Computed values

MgPb₄S₅ in I4/m
functional: r²SCAN
average volume per atom: 25.1 Å³ per atom

Pd2PtHgIn2 in Pmc21
functional: r²SCAN
average volume per atom: 17.6 Å³ per atom

AgBr₆CuHgZn in P222₁
functional: r²SCAN+rVV10
average volume per atom: 28.5 Å³ per atom

CdSiTe₄Zn in I4̄
functional: r²SCANh
average volume per atom: 31.5 Å³ per atom